Computed values

We ran DFT (PBEsol) on a (100)-oriented tetragonal Co2 Hf1 Si2 surface (space group I4/mmm, tetragonal) (7.4 Å thick) and found that its ⟨dNN⟩ is 2.315 Å, its film thickness (nucleus to nucleus) is 5.860 Å and its minimum interatomic distance is 2.177 Å.

We ran DFT (PBEsol) on a (11-20)-oriented rhombohedral C2 Si1 Zr1 surface (space group R3m, rhombohedral) (4.9 Å thick) and found that its ⟨dNN⟩ is 1.930 Å, its film thickness (nucleus to nucleus) is 3.588 Å and its minimum interatomic distance is 1.818 Å.

We ran DFT (PBEsol) on the (101) surface of MnFe (space group P4/mmm) (7.9 Å film) (remark: doubtful) and found that its ⟨dNN⟩ is 2.306 Å, its film thickness (nucleus to nucleus) is 5.808 Å and its minimum interatomic distance is 2.296 Å.

We ran DFT (PBE) on a (11-20)-oriented hexagonal Ag1 Al1 surface (space group P-6m2, hexagonal) (5.9 Å thick) and found that its ⟨dNN⟩ is 2.661 Å, its film thickness (nucleus to nucleus) is 4.175 Å and its minimum interatomic distance is 2.657 Å.

When a (0001)-oriented rhombohedral In2O3 surface (4.9 Å thick) is calculated with r2SCAN meta-GGA, the ⟨dNN⟩ is 2.031 Å, the film thickness (nucleus to nucleus) is 3.179 Å and the minimum interatomic distance is 1.998 Å.

We ran DFT (PBE) on a (10-10)-oriented film of O1 Zn1 (t ≈ 11 Å, outermost Zn atoms replaced with Cu) and found that its ⟨dNN⟩ is 1.939 Å, its distance between the outermost atomic planes is 9.415 Å and its distance from a substituted site to the nearest host atom in the film is 1.859 Å.

When a (110)-oriented tetragonal Ag1 Al2 Cu1 surface (space group P4mm, tetragonal) (7.9 Å thick) is calculated with DFT (PBEsol), the ⟨dNN⟩ is 2.616 Å, the film thickness (nucleus to nucleus) is 6.228 Å and the minimum interatomic distance is 2.434 Å.

When the (0001) surface of ScSn3 (space group P63/mmc) (5.6 Å film) is calculated with r2SCAN meta-GGA, the ⟨dNN⟩ is 3.134 Å, the film thickness (nucleus to nucleus) is 2.867 Å and the minimum interatomic distance is 3.125 Å.

We ran DFT (PBEsol) on a (110)-oriented orthorhombic Ag2 Al5 Ni1 surface (space group Pmm2, orthorhombic) (11.6 Å thick) and found that its ⟨dNN⟩ is 2.576 Å, its film thickness (nucleus to nucleus) is 9.737 Å and its minimum interatomic distance is 2.392 Å.

We ran DFT (PBEsol) on a (10-10)-oriented delta′-NbN surface (10.2 Å thick) and found that its ⟨dNN⟩ is 2.150 Å, its film thickness (nucleus to nucleus) is 9.010 Å and its minimum interatomic distance is 2.115 Å.

We ran DFT (PBE) on a (11-20)-oriented hexagonal ordered Cd0.5Zn0.5 surface (space group P-6m2, hexagonal) (5.8 Å thick) and found that its ⟨dNN⟩ is 2.705 Å, its film thickness (nucleus to nucleus) is 4.439 Å and its minimum interatomic distance is 2.584 Å.

We ran DFT (PBEsol) on a (110)-oriented cubic Li1 Zn1 surface (space group Pm-3m, cubic) (17.2 Å thick) and found that its ⟨dNN⟩ is 2.649 Å, its film thickness (nucleus to nucleus) is 16.58 Å and its minimum interatomic distance is 2.591 Å.

We ran DFT (PBE) on a (11-20)-oriented hexagonal C2 Si1 Ti1 surface (space group P6_3mc, hexagonal) (6.4 Å thick) and found that its ⟨dNN⟩ is 1.873 Å, its film thickness (nucleus to nucleus) is 4.956 Å and its minimum interatomic distance is 1.791 Å.

We ran r2SCAN meta-GGA on a (100)-oriented tetragonal N1 Ru1 W1 surface (space group P4/nmm, tetragonal) (5.6 Å thick) and found that its ⟨dNN⟩ is 2.045 Å, its film thickness (nucleus to nucleus) is 4.862 Å and its minimum interatomic distance is 1.905 Å.

We ran DFT (PBEsol) on a (11-20)-oriented V2AlC MAX phase surface (space group P6_3/mmc, hexagonal) (5.8 Å thick) and found that its ⟨dNN⟩ is 2.116 Å, its film thickness (nucleus to nucleus) is 4.436 Å and its minimum interatomic distance is 1.920 Å.

We ran DFT (PBE) on a (10-10) film of Ti (about 11 Å thick, with Nb for the outermost Ti) and found that its ⟨dNN⟩ is 2.626 Å, its distance between the outermost atomic planes is 8.932 Å and its distance from a substituted site to the nearest host atom in the film is 2.553 Å.

We ran DFT (PBEsol) on the (010) surface of GaAl2Sb3 (space group Imm2) (6.5 Å film) and found that its ⟨dNN⟩ is 2.666 Å, its film thickness (nucleus to nucleus) is 4.882 Å and its minimum interatomic distance is 2.663 Å.

We ran DFT (PBEsol) on a (100)-oriented tetragonal Al1 Na1 Si1 surface (space group P4/nmm, tetragonal) (16.4 Å thick) and found that its ⟨dNN⟩ is 2.710 Å, its film thickness (nucleus to nucleus) is 14.42 Å and its minimum interatomic distance is 2.442 Å.

We ran DFT (PBE) on a (001)-oriented rock salt ZrN surface (11.5 Å thick) and found that its ⟨dNN⟩ is 2.256 Å, its film thickness (nucleus to nucleus) is 9.337 Å and its minimum interatomic distance is 2.191 Å.

When a (110)-oriented δ-HfN surface (6.4 Å thick) is calculated with DFT (PBE), the ⟨dNN⟩ is 2.191 Å, the film thickness (nucleus to nucleus) is 4.690 Å and the minimum interatomic distance is 2.181 Å.

We ran PBE+D3(BJ) on a two-dimensional crystal of monoclinic Cl6 Rh1 Ti1 (space group C2, monoclinic) (2-layer stack) and found that its ⟨dNN⟩ is 2.338 Å, its distance between the outermost atomic planes is 8.909 Å and its mean interlayer spacing ⟨d⟩ is 5.878 Å.

We ran PBE+D3(BJ) on a two-dimensional crystal of rhombohedral Sb2 Se2 Te1 (space group R-3m, rhombohedral) (2-layer stack) and found that its ⟨dNN⟩ is 2.871 Å, its distance between the outermost atomic planes is 16.73 Å and its mean interlayer spacing ⟨d⟩ is 9.583 Å.

When a (001)-oriented B1 InN surface (4.7 Å thick) is calculated with DFT (PBE), the ⟨dNN⟩ is 2.319 Å, the film thickness (nucleus to nucleus) is 2.342 Å and the minimum interatomic distance is 2.319 Å.

When a (110)-oriented orthorhombic ordered Zr0.5Ti0.5Si2 surface (space group F222, orthorhombic) (6.4 Å thick) is calculated with DFT (PBEsol), the ⟨dNN⟩ is 2.496 Å, the film thickness (nucleus to nucleus) is 5.614 Å and the minimum interatomic distance is 2.430 Å.